Computed values

- amorphous InGaZnO_x (In/Ga/Zn molar ratio 3/1/1), O atom (neighbours In at 2.13 Å (which has 6 O), Ga at 2.13 Å (5 O), In at 2.16 Å (6 O), In at 2.17 Å (6 O)), defect-free, quenched sample 1, 1 eV broadening, energy scale calibrated to ZnO's measured peak: r2SCAN with a full core hole (remark: not checked against measurements; a learned potential made the glass) peak cross-section of the O K-edge absorption (1st of 3 peaks) 0.98 Mb, peak cross-section of the O K-edge absorption (2nd of 3 peaks) 0.83 Mb, peak cross-section of the O K-edge absorption (3rd of 3 peaks) 0.68 Mb
- gas-phase dissociative ionization e⁻ + Ge(CH2SiMe3)Cl3 → GeCl3⁺ + CH2SiMe3 + 2 e⁻: r2SCAN-D4//ωB97X-D3(BJ) (remark: not checked against measurements) thermochemical threshold energy at 0 K 11.71 eV
- homogeneous gas reaction in which Pt(PF3)3 oxidatively adds H2 to afford PtH2(PF3)3: r2SCAN-D4//ωB97X-D3(BJ) (remark: the same calculation in ωB97M-V missed its lab check on activation energies; part of the path wasn't followed, so the barrier may be higher) transition-state enthalpy at 298 K (relative to the separated reactants, singlet path, step 2 of 2) 13.7 kJ/mol
- gas-phase ion-pair formation e⁻ + TaCl5(PMe3) → TaCl4(PMe3)⁺ + Cl⁻ + e⁻: r2SCAN-D4//ωB97X-D3(BJ) (remark: not checked against measurements) thermochemical threshold energy at 0 K 6.55 eV